Calculated properties

## C$_4$Ge$_3$Si$_2$Sn$_3$ (space group #1)
DFT-PBEsol results
V/N: 16.8 Å^3/atom

## AlCoCu$_5$ (space group #107), (100)-oriented surface, 5.2 Å film
DFT-PBEsol results
remark: doubtful: the cells may differ in a second way, such as a distortion that only some of them made, so their differences needn't come from the stated change
E$_{vac}$ − E$_F$: 4.69 eV

## CrMnO$_8$Sb$_2$ (space group #65), (100)-oriented surface, 9.6 Å film
DFT-HSE06 results
remark: not the ground state
highest spin moment of any atom: 3.535 μB

## GaGe$_2$V$_5$ (space group #15)
DFT-r2SCAN results
electronic density of states near the Fermi level (within about 0.4 eV): 0.768 states/eV per atom

## AlMn$_3$V$_2$ (space group #123)
SOGGA results
remark: doubtful
electronic density of states near the Fermi level (within about 0.2 eV): 0.810 states/eV per atom
near-E$_F$ spin polarization: -44.62 %
highest spin moment of any atom: 2.019 μB

## RhAl2 (space group Fm-3m)
MACE-MPA-0 (machine-learned potential) results
Voigt–Reuss–Hill shear modulus: 37.82 GPa
modulus of elasticity (Hill average): 102.5 GPa
single-crystal elastic constant C11: 152.0 GPa
single-crystal elastic constant C12: 101.3 GPa
single-crystal elastic constant C44: 49.42 GPa
Poisson's ratio (Hill): 0.355

## C15 Cr$_2$Nb, In$_\text{Nb}$ defect, 1 in 8
DFT-HSE06 results
electronic density of states near the Fermi level (within about 0.4 eV): 0.538 states/eV per atom

## AgPd (space group #187), (11-20)-oriented surface, 5.6 Å film
DFT-HSE06 results
E$_{vac}$ − E$_F$: 4.63 eV

## C$_3$Cl$_4$Se$_2$ (space group #11), neutral V$_\text{C}$ defect (next to 2 C), 36-atom cell, from the pure elements
r²SCAN+D3(BJ) results
E$_{form}$: 2.16 eV

## Ag8As (space group I4/mmm)
DFT-r2SCAN results
unit-cell parameter a: 8.766 Å
c-axis lattice parameter: 4.091 Å
mass density: 9.909 g/cc
average nearest-neighbour interatomic distance: 2.897 Å
min. internuclear distance: 2.893 Å

## Cu$_5$Pd$_6$Ta, (010) film, about 12 Å thick ({110} on the underlying tetragonal axes), with Ni for the outermost Cu
DFT-r2SCAN results
electronic density of states near the Fermi level (within about 0.2 eV): 0.471 states/eV per atom
near-E$_F$ spin polarization: -37.04 %
highest spin moment of any atom: 0.947 μB

## FeO$_6$Sr$_2$Ta (space group #14), (010)-oriented surface, 11.2 Å film
MACE-MPA-0 (machine-learned potential) results
remark: not the ground state
surface energy σ: 1.09 J/m²

## Au$_3$BiPd$_{12}$ (space group #123), Li$_\text{Pd}$ defect (site 3 of 5), 1 in 24
DFT-r2SCAN results
unit-cell parameter a: 4.004 Å
c-axis lattice parameter: 15.85 Å
mean dopant–neighbour distance over the 12 closest atoms: 2.800 Å
relative change in volume per atom: -0.306 %

## cubic zirconium vanadate (space group #205), W$_\text{Zr}$ defect, 1 in 4
DFT-r2SCAN results
remark: doubtful
total spin magnetic moment of the cell: 0.500 μB
highest spin moment of any atom: 0.105 μB

## MnTe$_4$Zn$_3$ (space group #111), Ga$_\text{Zn}$ defect (site 2 of 2), 1 in 12
DFT (LDA) results
remark: doubtful: the moment doesn't fit the electron count, so bands are partly filled on this k-mesh
total spin magnetic moment of the cell: 0.556 μB
highest spin moment of any atom: 4.523 μB

## BeCd$_3$SeTe$_3$ (space group #8)
SG4 results
V/N: 29.2 Å^3/atom